Simulation summary

Q: What does r2SCAN meta-GGA give for HfMnSi (Pnma)?
A: The formation energy is -0.7 eV/atom.

Task: estimate the r2SCAN+rVV10 result for HoInSn (Cmcm).
Answer: formation energy -0.6 eV/atom

Task: estimate the r2SCAN meta-GGA result for the (101̄) Lu₁₅BiO₁₆Se₈ surface (Cm).
Answer: surface energy 0.9 J/m^2

Q: What does r2SCAN+rVV10 give for BaSr₁₅O₁₆ (Im3̄m)?
A: The modulus of rigidity is 59 GPa and the E-modulus is 147 GPa.